Calculated properties

β-Ga2O3, lithium replacing gallium (Li(Ga)), charge +1, spin 3/2, on the Ga site with 4 O at a mean 1.84 Å, about Cs symmetry, nucleus: Ga with 6 O at 1.93 to 2.06 Å, 2.03 Å from the atom with the most spin, mean of 2 alike by r²SCAN on HSE06 geometries (remark: the ground state is unsure) -> ⁶⁹Ga quadrupole coupling constant 12.3 MHz, N↑ − N↓ in the atom's Voronoi cell -0.008 electrons
monoclinic HfO2, tin-lutetium pair (Sn(Hf)–Lu(Hf)), charge 0, spin 1/2, about C1 symmetry, nucleus: O with 3 Hf at 2.05 to 2.13 Å, 2.76 Å from the atom with the most spin by r²SCAN on HSE06 geometries -> N↑ − N↓ in the atom's Voronoi cell 0.029 electrons
gas-phase oxygen transfer Rh(hfac)(CO) + N2O → RhO(hfac)(CO) + N2, hfac: hexafluoroacetylacetonate by transition-state theory with Eckart tunneling on PW6B95-D3(BJ)//ωB97X-D3(BJ) (remark: the same calculation in ωB97M-V missed its lab check on rates; needs a change of spin, so may be far slower; a far lower saddle may exist) -> log₁₀ k∞ at 100 °C (singlet PES, k∞ in cm³ molec⁻¹ s⁻¹) -22.2, log₁₀ k∞ at 200 °C (singlet PES, k∞ in cm³ molec⁻¹ s⁻¹) -20.3, log₁₀ k∞ at 300 °C (singlet PES, k∞ in cm³ molec⁻¹ s⁻¹) -19.1, log₁₀ k∞ at 400 °C (singlet PES, k∞ in cm³ molec⁻¹ s⁻¹) -18.1
the aqueous cleavage of the Si-O bond of Si(OH)3-OH by water (helped by H2PO4⁻), 3 further explicit waters, etchant at 1 mol/L, associative path by ωB97M-V/SMD//B3LYP-D4 (remark: this method missed its lab check) -> ΔG‡ at 25 °C (maximum rise in G from the reactants or any prior minimum) 59.4 kJ/mol, log10 of the per-bond transition state theory rate in s⁻¹ at 25 °C in 1 M etchant 2.4, log10 of the bimolecular Eyring rate constant per bond (L mol⁻¹ s⁻¹, 25 °C, dilute limit) 2.4
amorphous SiO2 with 1.4 free OH per nm², reaction Si* + SnCl4(g) → [1 Sn in Si's place]* + SiCl4(g) at a top Si atom (originally bonded to 4 O), 1.45 nm² cell by r²SCAN+rVV10 (remark: not checked against measurements; another Si also takes a fifth neighbour, which the equation doesn't show; one patch of a glass that a learned potential made; the site is in a strained three-membered ring; the surface is metastable, as it has a lower form) -> reaction energy of the conversion 2.32 eV
surface reaction SiH2Cl2* → SiH2Cl* + Cl* over PtSi(011), Si-terminated, axes b < a < c, with a preadsorbed F density of 5.1 per nm², lateral cell area: 1.58 nm² by RPBE//rev-vdW-DF2 (remark: the reactant is unbound in this method, so this means little) -> ETS − EIS, with the adsorbed reactant as initial state 2.47 eV
3C-SiC (space group F-43m, cubic), silicon interstitial (Si(i)), 3C polytype, charge 0, C2v symmetry by HSE06 at r²SCAN's lattice -> length of the shortest Si–C bond at the defect center 1.771 angstrom
amorphous ternary oxide containing indium and zinc in a mole ratio of 1 to 2, O atom (neighbours Zn at 1.97 Å (which has 4 O), Zn at 1.99 Å (5 O), Zn at 2.11 Å (4 O), In at 2.15 Å (6 O)), undefected host, quenched structure no. 5, broadening width 1 eV, energies corrected to reproduce the experimental peak in ZnO by r²SCAN with half a core hole (remark: not checked against measurements; a learned potential made the glass) -> absolute height of the 1st of 2 peaks in the oxygen K-edge absorption spectrum 1.01 Mb, O K-edge absorption cross section at the 2nd of 2 peaks 1.14 Mb
NiSi (space group Pnma), V on Ni's site by PBEsol on r²SCAN geometries (remark: not checked against measurements) -> defect formation energy of dissolved V, chemical potentials fixed by bulk V and bulk Ni 1.36 eV
SiH2I2* → SiH2I* + I* on Ru/Si-terminated CsCl-type RuSi(110) with 7.2 Cl/nm² preadsorbed, lateral cell area: 0.97 nm² by harmonic transition-state theory on r²SCAN+rVV10//rev-vdW-DF2 (remark: the same calculation in rev-vdW-DF2 missed its lab check on clean surfaces' barriers; the layer rearranges into a higher form than its reference, and a lower one may exist; the surface itself rearranges; only an estimate, as no saddle converged) -> 300 °C reverse rate constant per site at unit coverages, log10(k/s⁻¹) 4.4
gaseous Mn(EtCp)(OH), name: (ethylcyclopentadienyl)(hydroxo)manganese by binary-encounter-Bethe (BEB) theory on Hartree-Fock orbitals with an ωB97M-V threshold (remark: not checked against measurements; its ionization threshold is unsure) -> maximum of the total ionization cross section σ_ion(E) for electron collisions 20.4 Å², electron energy E_max at peak ionization cross section 80 eV
Nd-substituted polar orthorhombic HfO2 with Nd on 6.25% of cation sites and 1.56% of the O sites vacant to compensate it, (001) growth plane, 0% biaxial strain, disorder represented by a single quasi-random Hf30Nd2O63 supercell by DFT-PBEsol (remark: not checked against measurements) -> mean static dielectric constant at fixed strain 22.9, static dielectric constant normal to the film at fixed strain 23.7, mean electronic dielectric constant 5.10, clamped static relative permittivity along a (long axis) 20.4, ε22^S (static) 24.7, clamped static relative permittivity along the polar axis c 23.7
HfSiO4 (space group I4_1/amd, tetragonal), fluorine-aluminum pair (F(O)–Al(Si)), charge +1, spin 1/2, about C1 symmetry, nucleus: O with 1 Si at 1.63 Å and 2 Hf at 2.11 to 2.31 Å, 2.76 Å from the atom with the most spin by PBEsol on HSE06 geometries -> isotropic hyperfine interaction with the oxygen-17 nucleus -2.44 MHz, axial component of the ¹⁷O hyperfine tensor, (A∥ − A_iso)/2 -7.31 MHz, ¹⁷O quadrupolar coupling constant CQ 2.27 MHz, N↑ − N↓ in the atom's Voronoi cell 0.045 electrons
gas-phase formation of Ta(CH3S)I4 and HI from TaI5 and CH3SH by protonolysis by transition-state theory with Eckart tunneling on PW6B95-D3(BJ)//ωB97X-D3(BJ) (remark: the same calculation in ωB97M-V missed its lab check on rates) -> base-10 logarithm of the limiting high-pressure rate constant k∞ in cm³ molecule⁻¹ s⁻¹ at 100 °C -16.3, base-10 logarithm of the limiting high-pressure rate constant k∞ in cm³ molecule⁻¹ s⁻¹ at 200 °C -15.9, base-10 logarithm of the limiting high-pressure rate constant k∞ in cm³ molecule⁻¹ s⁻¹ at 300 °C -15.7, base-10 logarithm of the limiting high-pressure rate constant k∞ in cm³ molecule⁻¹ s⁻¹ at 400 °C -15.4
oxygen interstitial defect in a-Ga-Zn-O, Ga/Zn = 2/1, at a site where it rests at charge 0 as a peroxide ion, with O bonded to Ga at 1.90 Å, and O bonded to Zn at 2.05 Å, Zn at 2.08 Å, Ga at 2.19 Å by DD-PBE0 (remark: a learned potential made the glass; not checked against measurements, and a related check on crystals missed; one site in one model; includes a lasting rearrangement of the glass) -> (-2/0) CTL below the CBM 1.85 eV, (-2/0) CTL above the VBM 2.66 eV
(0001)-oriented wurtzite Al0.67Sc0.33N between shorted (110)-oriented molybdenum electrodes, 8 cation planes thick, ordered alloy with zigzag chains of the rarer cation, bcc Mo strained to fit the film, abrupt single-domain model, with Sc in place of all the outermost cations at its top interface, polarized toward the top interface by RPBE on r²SCAN+rVV10 geometries (remark: the same calculation in HSE06 missed its lab check) -> electron Schottky barrier height with polarization pointing away from the interface 0.87 eV, Φn (P pointing toward the interface) 2.05 eV, hole Schottky barrier height with polarization pointing away from the interface 2.17 eV, Schottky barrier for holes ΦBp (P toward the contact) 0.99 eV
Nb/ZrN(100) (single adatom, bare surface) by RPBE (remark: the same calculation in r2SCAN+rVV10 missed its lab check on barriers; the program warned about an electronic state) -> minimum activation energy for surface diffusion by hopping 1.142 eV
intermediate of the gas-phase ligand exchange Ta((CH3)3CN)(N(CH3)2)3 + SiH2Cl2 → TaH((CH3)3CN)(N(CH3)2)2 + SiHCl2N(CH3)2, singlet spin state, has both the bonds the reaction breaks and those it forms, lies off the path by PW6B95-D3(BJ)//ωB97X-D3(BJ) (remark: not checked against measurements) -> enthalpy change from the free reactants at 298 K -40.8 kJ/mol
reaction TiI4* → TiI3* + I* on Al-terminated γ-TiAl(110) precovered with 17.5 Al per nm², lateral cell area: 1.37 nm² by rev-vdW-DF2 (remark: DFT didn't follow the whole path) -> Ti–I distance in the transition state, breaking bond 3.52 angstrom, abs(ν_imag) at the TS, rigid slab 18 cm⁻¹, net Bader charge of the adsorbate at the transition state -1.61 e, zero-point energy correction to the forward activation energy 0.00 eV
TeO2 in the amorphous state, reaction Te-O + H2O → Te-OH + H-O of one molecule with one Te-O bond, attack on the Te of an TeO4 unit at one 2.13 Å bond chosen for a low saddle point, leaving O shared by 2 Te with a bridging angle of 112° by rev-vdW-DF2 on r²SCAN+rVV10 geometries (remark: not checked against measurements; a learned potential made the glass; other bonds change too) -> pre-reactive complex energy relative to the separated reactants (free molecule and empty glass) -0.43 eV
a-Al2O3/a-In3GaZn2O8 stack, O atom (bonded to 1 Zn at 1.90 Å and 2 In at 1.99 to 2.08 Å; 2.9 Å from the defect's centre; 1.5 Å into the amorphous In3GaZn2O8 from the interface) at an O vacancy with added 2 H (charge +4; 2.3 Å into the amorphous In3GaZn2O8 from the interface) in a stack by PBEsol ΔSCF on HSE06 geometries (remark: atoms' shifts narrowly missed their lab check; one small model of the interface; includes a wider rearrangement of the stack; an unsure alignment; the passivant doesn't stay bonded at the defect; the defect has rebonded away from its first site) -> ΔEB(O 1s) relative to the same atom in the defect-free system 0.38 eV, O 1s core-level shift in the initial-state approximation, with respect to the same atom in the absence of the defect 0.30 eV, ΔEB^final(O 1s), screening term only, vs. the same atom without the defect 0.08 eV
perovskite CaTiO3:Nd,Al (6 Nd_Ca + 6 Al_Ti per 8 f.u.), one SQS supercell, lattice and ions fully relaxed by DFT (LDA) (remark: not checked against measurements) -> energy with respect to 0.25 CaTiO3 + 0.75 NdAlO3 in their perovskite phases 55.2 meV per formula unit
clean Ti(0001), surface Ti atom (bonded to 9 Ti, and to Cl of the adsorbate; level with the adsorbate-free surface's top heavy atom; one of 5 alike) beside the adsorbed product of the step WCl5 → WCl4* + Cl*, areal coverage of 0.84 per square nanometer by PBEsol ΔSCF on r²SCAN+rVV10 geometries (remark: its lab check passed, but had no case like this; the product may have lower forms) -> EB(Ti 2p3/2) (EF = 0, calibrated to one experimental line) 453.76 eV, Ti 2p3/2 binding energy shift relative to the substrate peak 0.02 eV
the reaction Cu(hfac)(cod)(g) + 3 Al(CH3)3(g) → CuAl2(s) + Al(hfac)(CH3)2(g) + cod(g) + 7/8 CH3CCH(g) + 35/8 CH4(g), cod: 1,5-cyclooctadiene, hfac: hexafluoroacetylacetonate by ωB97M-V with measured sublimation enthalpies and rev-vdW-DF2's formation energy of the solid (remark: this method missed its lab check) -> ΔrH(298 K) -2.52 eV